Calculated properties

compound & space group & theory & remark & result \\
\hline
tetragonal intermetallic Ir$_{5}$Pt$_{4}$ & I4/mmm, #139 & DFT-r2SCAN & - & minimum Ir–Ir interatomic distance 2.69 Å; d$_{NN}$(Ir–Pt) 2.70 Å \\
orthorhombic potassium sodium thallium phosphide (K$_{2}$NaTlP$_{2}$) & Ibam, #72 & DFT-HSE06 & - & calculated band-gap energy 1.37 eV \\
RhPt & P4/mmm & DFT-r2SCAN & - & bare intraband plasma frequency ħω_p 9.10 eV; minimum Drude plasma frequency over polarization directions 8.98 eV; plasmonic FOM (−Re ε/Im ε) at 633 nm 1.1; α$_{s}$ (opaque sample) 17 %; visible transmittance T$_{vis}$ at a film thickness of 10 nm 13 %; width of the hyperbolic frequency range 0.00 eV \\
SrSnO3 & C2/m & DFT-r2SCAN & - & ΔE(VB1–VB2) 0.16 eV \\
monoclinic RbKGeSeS$_{2}$ & C2/m, #12 & r2SCAN+rVV10 & - & Rb 4p electron count per atom (filled states) 6.0; occupied Rb 4p band centre relative to the VBM -10.15 eV; K 3p electron count per atom (filled states) 6.0; occupied K 3p band centre relative to the VBM -12.93 eV; Ge 4s electron count per atom (filled states) 1.2; occupied Ge 4s band centre relative to the VBM -9.58 eV \\
tetragonal lanthanum tin germanide (La$_{5}$SnGe$_{2}$) & I4/mcm, #140 & DFT-r2SCAN & metallic, and in good metals electrons carry most of the heat & ratio of bulk modulus to shear modulus 1.72; longitudinal elastic wave velocity (v$_{l}$) 3.61 km s⁻¹; transverse sound velocity 2.07 km s⁻¹; Debye-averaged speed of sound 2.30 km s⁻¹; θ$_{D}$ 216 K; minimum lattice thermal conductivity κ$_{min}$ 0.43 W/(m K) \\
monoclinic C$_{11}$H$_{21}$N$_{2}$O$_{5}$P & P2$_{1}$, #4 & r2SCAN+rVV10 & - & ΔE(VB1–VB2) 0.00 eV \\
hexagonal indium tantalum selenide (In$_{2}$Ta$_{3}$Se$_{6}$) & P-6m2, #187 & r2SCAN+rVV10 & - & absorptive part of the interband relative permittivity at 3 eV 11; absorptive part of the interband relative permittivity at 5 eV 14 \\
hexagonal molybdic anhydride & P6$_{3}$/m, #176 & DFT-r2SCAN & - & C$_{11}$ 50.7 GPa; C$_{12}$ 12.6 GPa; C$_{13}$ 30.2 GPa; C$_{33}$ 206 GPa; C$_{44}$ 27.6 GPa \\
monoclinic intermetallic Y$_{2}$CuAuSn$_{2}$ & Pm, #6 & DFT-r2SCAN & - & Sn 5s electron count per atom (filled states) 1.4; E$_{F}$-referenced center of mass of the occupied Sn 5s partial DOS -7.68 eV; Sn 5p electron count per atom (filled states) 3.2; E$_{F}$-referenced center of mass of the occupied Sn 5p partial DOS -2.44 eV \\
triclinic C$_{12}$H$_{44}$Cl$_{12}$In$_{2}$N$_{6}$O$_{4}$ & P-1, #2 & r2SCAN+rVV10 & - & d$_{NN}$(H–O) 0.97 Å; d$_{NN}$(N–H) 1.03 Å; d$_{NN}$(H–C) 1.09 Å; d$_{NN}$(H–Cl) 2.13 Å; d$_{NN}$(In–Cl) 2.51 Å \\
tetragonal W$_{4}$SiB & P4/mcc, #124 & DFT-r2SCAN & - & Re ε$_{r}$ at 633 nm wavelength 4.5; imaginary part of the dielectric function at 633 nm 23 \\
Li2S & Pnma & DFT-r2SCAN & - & m$_{e}$*[100] 0.61 m0; electron m* (∥ b) 0.72 m0; effective electron mass in the c direction 2.0 m0 \\
triclinic cobalt iron oxide (Co$_{9}$FeO$_{20}$) & P-1, #2 & r2SCAN+U+rVV10 & - & m$_{e}$* at 3° from a 12 m0 \\
rhombohedral samarium terbium oxide (Sm$_{3}$TbO$_{6}$) & R-3, #148 & DFT-r2SCAN & - & ΔE(VB1–VB2) 0.00 eV \\
orthorhombic intermetallic Ta$_{3}$NiRu$_{2}$ & Cmmm, #65 & DFT-r2SCAN & - & wavelength of the dip in R(λ) 500 nm; reflectance at the dip 51 % \\